First-principles data

formula, symmetry, case, theory, remark, result
wurtzite Al₀.₆₇Sc₀.₃₃N(0001) capacitor with short-circuited Pt(111) electrodes, -, "8 cation planes thick, ordered alloy with zigzag chains of the rarer cation, fcc Pt strained to fit the film, single domain, with In in place of all the outermost cations at its top interface, polarized toward the top interface, at the interface that the polarization points away from", r2SCAN+rVV10, not checked against measurements, interface distance d from the film's terminal cations to the electrode's first atomic layer 2.59 Å; Δz_buckling (first electrode layer) 0.38 Å; area-normalized Bader charge of the adjacent half-electrode 0.75 e/nm²; mean Bader charge on the outermost nitrogen atoms of the film -1.80 e; maximum vertical offset Δz of the film's N from its outermost cations (positive toward the electrode) 0.52 Å
one Ca atom on free-standing monolayer 1H-WSe2 with two neighbouring empty Se columns, -, -, rev-vdW-DF2 on r2SCAN+rVV10 geometries, "the same calculation in r2SCAN+rVV10 missed its lab check; an electronic state is unsure; the highest hop lies on one face, not in the crossing", relative energy of the permeation transition state (reference: isolated atom) -1.22 eV; ΔETS for passing through the sheet (ref. adatom on pristine sheet) -0.57 eV
β-Si3N4(0001) with 6.0 NH2 and 6.0 NH per nm², -, "band of the Si-H stretch of SiH bonded to two Cl and N (one mode per cell) at the reacting site after the step N-H* + SiHCl3 → N-SiHCl2* + HCl, 1.5 nm² cell", GGA-PBEsol, "not checked against measurements; the product may have lower forms; rough, from few k-points", in-plane IR intensity per cell (x + y) 120 km/mol
WN (tungsten mononitride), "Pm3̄m, cubic", Ir substituting for N, PBEsol on r2SCAN geometries, not checked against measurements, dissolution energy of Ir with bulk Ir and N₂ as reference states 4.34 eV
interstitial Ag in a-C:H (36 at.% H), -, "q = 0, ensemble mean over amorphous models, lowest-energy site in each", r2SCAN meta-GGA, this method missed its lab check; the glass is a bond-switching model; charge or spin leaves the guest in some cells, "d_min(Ag–X), X = any neighbouring atom 1.88 Å"
clean RuAl(110) surface, -, "ordered monolayer of the sulfonic acid C6H6O3S (R-SO3H → RSO3* + ½ H2, R = phenyl), coverage 3.19 molecules nm⁻², 2 per surface cell", r2SCAN+rVV10 on rev-vdW-DF2 geometries, "this kind of calculation missed its lab check; r2SCAN+rVV10's magnetism here may be an artefact; such changes were mostly too negative; a ring has leant over, and binds through its carbons", change in work function after coating (Δφ) -1.44 eV
wurtzite gallium(III) nitride, -, "defect pair of F substituting for N and Be substituting for Ga, total spin moment of 1 μB in the 0 charge state and 0 μB in the -1 charge state", DD-r2SCAN + one-dimensional multiphonon theory with HSE06 coupling, "one charge is never the lowest (negative U); from an extrapolated curve; other routes probably dominate; such values missed their lab check badly, and real capture can be far faster", "direct non-radiative multiphonon capture cross-section for holes at 300 K, defect initially in charge state -1 9.1e-23 cm²"
α-cristobalite SiO2(101) with 4.9 single silanols per nm², -, "band of the O-H stretch of weakly hydrogen-bonded OH bonded to Si (the higher in wavenumber of 2 such; 2 modes per cell) at the reacting site before the step O-H* + SiH3(NiPr2) → O-SiH3* + HNiPr2, 1.6 nm² cell", rev-vdW-DF2, -, d_avg of the bonds involved in the stretching mode 0.976 Å
3R-MoS2, R3m, "Br on S's site, on the 3a site with 3 Mo neighbours at a mean 2.40 Å, with the pure elements as reservoirs", r2SCAN+rVV10 with HSE06 band edges, not checked against measurements, "ΔHf (EF = E_VBM + Eg/2) 1.51 eV; energetically most favorable charge state, Fermi level halfway between VBM and CBM 1 e"
TiSi2, Cmcm, "free-standing 1.82 nm thick (110) film, 32 atomic layers, both faces Si-terminated and cut 0.40 Å above the next Si layer", r2SCAN meta-GGA, -, "g(EF), electronic density of states per atom at the Fermi level 0.311 states/(eV atom)"
amorphous In-Ga-Zn oxide (In:Ga:Zn = 1:2:1), -, "O atom (neighbours Ga at 1.85 Å (which has 4 O), Zn at 1.88 Å (4 O), In at 2.09 Å (5 O)), defect-free, quenched sample 8, rearranged to a lower form, 1 eV broadening, energy scale calibrated to ZnO's measured peak", LAK with a full core hole on r2SCAN geometries, such values missed their lab check; a learned potential made the glass, oxygen K-edge photoabsorption onset (defined by σ reaching 0.25 Mb) 532.05 eV; centre of gravity of the oxygen K-edge X-ray absorption spectrum over 528–548 eV 538.40 eV; 1st peak energy in O K-XANES (of 3 peaks) 534.2 eV; energy of the 2nd of 3 peaks in the O K-edge XANES 536.3 eV; O K-edge XAS peak energy E_peak (3rd of 3) 545.3 eV
4H-SiC(0001) with one Si–H bond at every outermost Si atom, -, "band of the bend of SiH bonded to three C (8 modes per cell) at the reacting site after the step Si-H* + Hf(NMe2)4 → Si-Hf(NMe2)3* + HNMe2, computational cell 1.0 nm² in area", rev-vdW-DF2, "the product may have lower forms; less sure, as it couples to atoms that were held", intensity-weighted mean harmonic frequency 753 cm-1